DFT results

orthorhombic CdF16Mg3V4 (space group Imm2)
functional: r²SCAN+U
compression modulus: 102 GPa